Computed values

r2SCAN molecular dynamics gives the recoil ejection of Cl from the surface of Cl-modified monolayer MoS2 (2.9 Cl/nm²) (T = 0 K, cell area A = 1.40 nm², E_recoil = 4.789 eV, outward and ⊥ surface, Cl bound to 2 substrate Mo atoms, height −4.29 Å relative to the topmost atom, single trajectory) a kinetic energy of the Cl along the normal (at 10.26 fs) of 4.10 eV, a kinetic energy of the Cl along the normal (at 22.49 fs) of 2.87 eV, a kinetic energy of the Cl along the normal (at 37.43 fs) of 1.76 eV, a kinetic energy of the Cl along the normal (at 55.65 fs) of 1.18 eV, a kinetic energy of the Cl along the normal (at 76.33 fs) of 0.91 eV and a kinetic energy of the Cl along the normal (at 99.82 fs) of 0.69 eV.